Computed values

[LAK] Co2AlGe (cobalt aluminum germanide) (P4/mmm): electronic DOS in a window of about ±0.2 eV centered on the Fermi energy = 0.260 states/eV per atom, Fermi velocity averaged over the Fermi surface = 6.912 10⁵ m/s, electron spin polarization in an energy window around EF = 30.02 %, maximum site-projected spin moment = 0.840 μ_B
[GAM] MoPtNi2 intermetallic (Pmm2): electronic DOS in a window of about ±0.2 eV centered on the Fermi energy = 0.987 states/eV per atom, Fermi velocity averaged over the Fermi surface = 3.047 10⁵ m/s, relative energy vs. the I-4m2 polymorph = 53.48 meV/atom
[PBEsol] HfTaAl2 intermetallic (Cmmm), in the TiTaAl2 lattice: electronic DOS in a window of about ±0.2 eV centered on the Fermi energy = 0.532 states/eV per atom, Fermi velocity averaged over the Fermi surface = 5.208 10⁵ m/s, ħω_p (directional average) = 5.910 eV, direction-averaged ρλ = 9.415 10⁻¹⁶ Ω m²
[r2SCAN+SOC] Pt3Cd intermetallic (Cmmm): electronic DOS in a window of about ±0.2 eV centered on the Fermi energy = 0.704 states/eV per atom, Fermi velocity averaged over the Fermi surface = 4.632 10⁵ m/s
[PBEsol] MnOsAl intermetallic (P4/nmm), ε = +2% along [100], all other strain components zero: electronic DOS in a window of about ±0.2 eV centered on the Fermi energy = 0.899 states/eV per atom, strain energy = 6.049 meV/atom, uniaxial stress (tension positive) = 7.709 GPa
[SCAN+rVV10] Ca2Pd3Ge (calcium palladium germanide) (R-3m): electronic DOS in a window of about ±0.2 eV centered on the Fermi energy = 0.321 states/eV per atom
[OFR2] α-ZrSi (Pnma): electronic DOS in a window of about ±0.2 eV centered on the Fermi energy = 0.253 states/eV per atom
[TM] Zr2NbC2 (zirconium niobium carbide) (C2/c), in the Ta2NbC2 lattice: electronic DOS in a window of about ±0.2 eV centered on the Fermi energy = 0.481 states/eV per atom